Simulation summary

[DFT (PBEsol)] Al2NP (space group R3m), (11-20) surface, 10.3 Å film: electron affinity = 4.15 eV
[DFT (PBE)] monoclinic Hf₂ZrMoC₄ (space group C2/m, #12): formation energy = -0.72 eV per atom
[DFT (PBE)] wolframite-type ScTaO₄: static dielectric constant = 25.0
[DFT (PBE)] SrAl2Si2 (space group P-3m1), (11-20) surface, 6.3 Å film: work function = 3.80 eV